Calculated properties

r2SCAN meta-GGA gives the 121Sb Mössbauer resonance in LaGeSbO<sub>6</sub> in P312, trigonal a Sb Mössbauer shift δ (w.r.t. InSb) of 8.06 mm/s, a Sb quadrupole coupling constant of -1.65 mm/s, a zz component of the Sb electric-field-gradient tensor in its principal axis system of 3.76 ×10²¹ V/m² and a quadrupole asymmetry parameter for antimony of 0.00. r2SCAN+rVV10 predicts that the 121Sb Mössbauer resonance in LaAg<sub>2</sub>SbSe<sub>4</sub> in Imma, orthorhombic has a Sb Mössbauer shift δ (w.r.t. InSb) of -7.60 mm/s, a Sb quadrupole coupling constant of 0.75 mm/s, a zz component of the Sb electric-field-gradient tensor in its principal axis system of -1.70 ×10²¹ V/m² and a quadrupole asymmetry parameter for antimony of 0.13. r2SCAN+rVV10 predicts that the 121Sb Mössbauer spectrum of Rb4Ce3SbSe8 in R-3m has a Sb Mössbauer shift δ (w.r.t. InSb) of -8.09 mm/s, a Sb quadrupole coupling constant of 1.42 mm/s, a zz component of the Sb electric-field-gradient tensor in its principal axis system of -3.23 ×10²¹ V/m² and a quadrupole asymmetry parameter for antimony of 0.00. r2SCAN meta-GGA predicts that the 121Sb Mössbauer resonance in Ti<sub>2</sub>Ni<sub>2</sub>Sb in P4/mbm, tetragonal has a Sb Mössbauer shift δ (w.r.t. InSb) of 2.60 mm/s, a Sb quadrupole coupling constant of -0.82 mm/s, a zz component of the Sb electric-field-gradient tensor in its principal axis system of 1.87 ×10²¹ V/m² and a quadrupole asymmetry parameter for antimony of 0.00. r2SCAN+rVV10 predicts that the 121Sb Mössbauer resonance in AuSn<sub>2</sub>Sb in R3m, rhombohedral has a Sb Mössbauer shift δ (w.r.t. InSb) of -2.06 mm/s, a Sb quadrupole coupling constant of -5.33 mm/s, a zz component of the Sb electric-field-gradient tensor in its principal axis system of 12.2 ×10²¹ V/m² and a quadrupole asymmetry parameter for antimony of 0.00. r2SCAN+rVV10 gives the 121Sb Mössbauer resonance in CdSbP in C2, monoclinic a Sb Mössbauer shift δ (w.r.t. InSb) of -1.22 mm/s, a Sb quadrupole coupling constant of 10.52 mm/s, a zz component of the Sb electric-field-gradient tensor in its principal axis system of -24.0 ×10²¹ V/m² and a quadrupole asymmetry parameter for antimony of 0.84. r2SCAN meta-GGA gives the 121Sb Mössbauer resonance in ScPd<sub>9</sub>Sb<sub>2</sub> in P4/mmm, tetragonal a Sb Mössbauer shift δ (w.r.t. InSb) of 0.57 mm/s, a Sb quadrupole coupling constant of -1.22 mm/s, a zz component of the Sb electric-field-gradient tensor in its principal axis system of 2.79 ×10²¹ V/m² and a quadrupole asymmetry parameter for antimony of 0.00. r2SCAN meta-GGA predicts that the 121Sb Mössbauer resonance in Ag<sub>5</sub>Sb<sub>4</sub> in I4/mmm, tetragonal has a Sb Mössbauer shift δ (w.r.t. InSb) of -3.46 mm/s, a Sb quadrupole coupling constant of -4.28 mm/s, a zz component of the Sb electric-field-gradient tensor in its principal axis system of 9.76 ×10²¹ V/m² and a quadrupole asymmetry parameter for antimony of 0.08.